DFT results

| crystal | symmetry | case | functional | remark | result |
|---|---|---|---|---|---|
| Au3AsTe4 | I-42m | - | r2SCAN | without LO-TO splitting | ω_max(Γ) 170 cm-1 |
| WVZrSi6 | Fmm2 | - | PET-MAD-S 1.6 (machine-learned potential) | - | bulk modulus B 152 GPa |
| PtRh2Ru | I-4m2 | +0.5% uniaxial strain along [001] | PBEsol | without LO-TO splitting | ω_max(Γ) 220 cm-1 |
| defect chalcopyrite CdAl2Te4 | I-4 | - | PBEsol | without LO-TO splitting | ω_max(Γ) 327 cm-1 |
| LaEuPo2 | P4/mmm | - | PBEsol | - | magnetic moment 1.75 μB per atom |
| Cd2MgCaO4 | Cmmm | - | v2-sregTM | doubtful | harmonic average of the effective mass of holes over crystal directions 0.728 mₑ |
| RbCsH4N2 | Pm | +1.5% biaxial strain in the (001) plane | PBEsol | without LO-TO splitting | ω_max(Γ) 3351 cm-1 |
| Mo5W2V | I4/mmm | - | PET-OMat-S (machine-learned potential) | - | C44 98.15 GPa; Voigt-Reuss-Hill Poisson ratio ν_VRH 0.304; longitudinal sound speed in the polycrystalline material 5.832 km s⁻¹; transverse wave speed c_T in a polycrystalline solid 3.093 km s⁻¹; Debye temperature Θ_D from the average sound velocity 412.1 K |
| AlZn2Y3Mg3 | P-62m | - | HSE06 | - | atomic volume 23.4 Å³/atom |
| RhW | Pmma | -1.2% biaxial strain in the (010) plane | PBEsol | - | lowest zone-centre optic mode frequency (negative when imaginary) 95.50 cm-1 |
| TiMoSi3C5 | P3m1 | +2% biaxial strain in the (0001) plane | WC | - | near-Fermi-level density of states (DOS, window half-width ≈ 0.2 eV) 0.312 states/eV per atom |
| ZnHfN2 | I-42d | - | PBEsol | - | lowest zone-centre optic mode frequency (negative when imaginary) 129.6 cm-1; mean electronic dielectric constant ε_∞ 6.826; directionally averaged long-wavelength refractive index 2.613; linear birefringence (e-ray index minus o-ray index) 0.058 |
| TiAg2BaF8 | P2/m | at 4 GPa | r2SCAN | - | a 4.399 Å; b-axis length 7.585 Å; cell length c 5.262 Å; crystal density 5.336 g cm⁻³; mean nearest-neighbour (NN) spacing 2.080 Å; shortest center-to-vertex distance in the Ba coordination polyhedron 2.574 Å |
| NiTi2La | P4/mmm | on the lattice of LaSc2Ni | BEEF-vdW | - | lowest zone-centre optic mode frequency (negative when imaginary) 26.44 cm-1 |
| MgHg2Te3 | P3m1 | - | PBEsol | without LO-TO splitting | ω_max(Γ) 246 cm-1 |
| RbCsHOCl | P1 | -0.75% biaxial strain in the (001) plane | MACE-MPA-0 (machine-learned potential) | without LO-TO splitting | ω_max(Γ) 3684 cm-1 |
| SnCdPb2Se4 | P2/m | - | mBEEF | - | atomic volume 27.3 Å³/atom |
| Au2AsPO8 | C2 | - | r2SCAN | - | static dielectric constant ε_0 5.9 |
| HgYO6I | P312 | on the lattice of AcHgO6I | r2SCAN+D3(BJ) | - | theoretical E_g 1.54 eV |
| AlInSc2N4 | P4mm | +1.5% biaxial strain in the (001) plane | PET-OMat-S (machine-learned potential) | - | atomic volume 11.5 Å³/atom |
| pilsenite (Bi4Te3) | R-3m | - | PBEsol | - | lowest zone-centre optic mode frequency (negative when imaginary) 29.78 cm-1 |
| Cu2TiSb | P4/mmm | - | PBEsol | - | lowest zone-centre optic mode frequency (negative when imaginary) 98.76 cm-1; basal-plane resistivity due to electron-phonon scattering at room temperature 14.52 μΩ cm; c-axis ρ_e-ph at room temperature 24.25 μΩ cm; total EPC strength λ 0.234; electronic mean free path at room temperature 8.611 nm |
| AlIr2TaCa | I-4m2 | - | PBEsol | - | near-Fermi-level density of states (DOS, window half-width ≈ 0.2 eV) 0.650 states/eV per atom; G_Hill 39.58 GPa; Hill-averaged Young's modulus 109.1 GPa; C11 177.5 GPa; C12 125.2 GPa; C13 126.3 GPa |
| NbTaLu2O8 | P2 | - | r2SCAN | - | static dielectric constant ε_0 17.5 |
| rhombohedral aluminium carbide | R-3m | - | optB86b-vdW | - | theoretical lowest direct bandgap 2.042 eV |
| CrMo3 | Immm | +1% biaxial strain in the (001) plane | rMS-RPBEl | - | near-Fermi-level density of states (DOS, window half-width ≈ 0.2 eV) 0.642 states/eV per atom; average Fermi velocity 6.214 10⁵ m/s |
| ZnCdS2 | R3m | -0.8% uniaxial strain along [0001] | MACE-MPA-0 (machine-learned potential) | - | strain energy 0.419 meV/atom; σ (uniaxial, tension positive) -0.723 GPa |
| BiSr2Cs2As | P4mm | - | PET-OMAD-S (machine-learned potential) | - | C44 3.57 GPa; Voigt-Reuss-Hill Poisson ratio ν_VRH 0.314; longitudinal sound speed in the polycrystalline material 2.334 km s⁻¹; transverse wave speed c_T in a polycrystalline solid 1.215 km s⁻¹; Debye temperature Θ_D from the average sound velocity 114.7 K |
| sodium indate | I-42d | - | r2SCAN+D3(BJ) | doubtful: it relaxed to a cell whose proportions differ from the given one's by over 8% | lowest zone-centre optic mode frequency (negative when imaginary) 154.1 cm-1; mean electronic dielectric constant ε_∞ 3.514; directionally averaged long-wavelength refractive index 1.875 |
| Pt3SnO8 | C2/m | - | LDA | - | atomic volume 10.8 Å³/atom |
| SnAu2MgTe4 | I-4 | - | r2SCAN | - | lowest zone-centre optic mode frequency (negative when imaginary) 14.80 cm-1 |
| Cd2SrF6 | P-31m | - | WC | - | electron band mass 0.54 mₑ |